* Zr4CuP (P4/mcc): DFT (r2SCAN) average on-site harmonic force constant for zirconium 131 N/m, average on-site harmonic force constant for copper 96 N/m, average on-site harmonic force constant for phosphorus 133 N/m
* InTaO4 (C2/m), holes: HSE06 + SOC Seebeck coefficient at 300 K and a carrier concentration of 1e+18 cm⁻³ 700 uV/K, Seebeck coefficient at 300 K and a carrier concentration of 1e+19 cm⁻³ 502 uV/K, Seebeck coefficient at 300 K and a carrier concentration of 1e+20 cm⁻³ 304 uV/K, Seebeck coefficient at 300 K and a carrier concentration of 1e+21 cm⁻³ 116 uV/K
* TiCu<sub>2</sub>Se<sub>3</sub> (C2/m, No. 12): DFT (r2SCAN) electron–LO-phonon coupling constant α<sub>e</sub> 0.480, electron polaron stabilization energy 12 meV, polaron-renormalized electron effective mass 1.2 m₀, effective LO phonon energy ħω_LO 25 meV
* LaAl<sub>3</sub>B<sub>4</sub>O<sub>12</sub> (R32, No. 155): DFT (r2SCAN) n<sub>o</sub> 1.802, index of refraction for c-polarized light 1.725